DFT results

[r²SCAN+U shifted to the HSE06 gap] NaCrF4 in P2_1/c, monoclinic: direct optical absorption onset E_onset at 1 μm⁻¹ = 5.73 eV, calculated absorption onset energy minus bandgap = 0.41 eV, direct optical absorption onset E_onset at 10 μm⁻¹ = 6.96 eV, linear absorption coefficient (direct transitions, 589 nm) = 0.00 per μm, theoretical maximum power conversion efficiency of a 0.5 μm thick solar cell from direct absorption = 0.0 %
[r2SCAN] MnFePd4Ga2 in P4/mmm, tetragonal: Mn 3d electron count per atom (filled states) = 5.4, centroid of the occupied Mn 3d PDOS (EF = 0) = -3.40 eV, Fe 3d electron count per atom (filled states) = 6.5, centroid of the occupied Fe 3d PDOS (EF = 0) = -3.59 eV, Pd 4d electron count per atom (filled states) = 9.3, centroid of the occupied Pd 4d PDOS (EF = 0) = -3.67 eV